Calculations on a Ta atom (in Cl4Ta; bonded to 4 Cl, and to O of the surface) of the adsorbed product of the step O-H* + TaCl5 → O-TaCl4* + HCl on a-Ta2O5 (4.7 OH/nm²) (surface coverage 0.79 nm⁻²) with r2SCAN+rVV10 (remark: one small patch, and a learned potential made the glass; the surface is metastable, as it has a lower form; the product may have lower forms) yield a Ta-Cl bond length (min) of 2.30 angstrom, a maximum Ta–Cl bond length of 2.40 angstrom, a tantalum–oxygen bond distance to the surface of 1.77 angstrom and a height along the surface normal, measured from the adsorbate-free slab's topmost heavy atom of 0.2 angstrom.